{"compound": "LuZrSb", "space_group": "I4/mmm", "method": "r2SCAN", "density [g/cm³]": 8.81, "cohesive energy [eV/atom]": 5.03, "states at Fermi level [per eV per atom]": 0.89}
{"compound": "monoclinic BaAl2O(BO3)2", "space_group": "C2, monoclinic", "method": "r2SCAN", "formation energy [eV per atom]": -3.03}
{"compound": "orthorhombic Ra2BiO4", "space_group": "Cmmm, orthorhombic", "method": "r2SCAN", "formation energy [eV per atom]": -2.14}
{"compound": "monoclinic K2Mn3S4", "space_group": "P2/c, monoclinic", "system": "element: Mn", "method": "r2SCAN+U+V", "mean U by linear response in r2SCAN [eV]": 5.06, "mean V to the ligands by linear response in r2SCAN [eV]": 0.18}
{"compound": "triclinic (PH2Cl)(PCl3)(POCl3)·H2O", "space_group": "P1, triclinic", "method": "r2SCAN+rVV10", "density [g/cm³]": 1.78, "energy above competing phases [meV/atom]": 83, "cohesive energy [eV/atom]": 3.05}
{"compound": "C15 HfFe2", "space_group": "Fd-3m, cubic", "method": "PBE", "volume [Å³ per atom]": 14.2}
{"compound": "orthorhombic Ba2Bi2Se2S3", "space_group": "Amm2, orthorhombic", "method": "HSE06", "calculated least direct gap [eV]": 0.48}
{"compound": "cubic V3Sn", "space_group": "Pm-3n, cubic", "method": "r2SCAN", "shear modulus [GPa]": 74, "Young's modulus [GPa]": 184}
{"compound": "orthorhombic manganese(II) iodide (MnI2)", "space_group": "Pnnm, orthorhombic", "method": "r2SCAN+U+rVV10", "volume [Å³ per atom]": 33.5}
{"compound": "IrAu3Be2", "space_group": "P4/mmm", "method": "r2SCAN", "formation energy [eV per atom]": -0.31}
{"compound": "orthorhombic LiCaN", "space_group": "Pnma, orthorhombic", "method": "r2SCAN+rVV10", "calculated band gap [eV]": 2.49}
{"compound": "CrBr3", "space_group": "R-3", "method": "r2SCAN+rVV10 fit to orders, Monte Carlo", "Curie temperature by the fit to orders [K]": 46, "experimental value": "Curie temperature 32.55 K (hexagonal)"}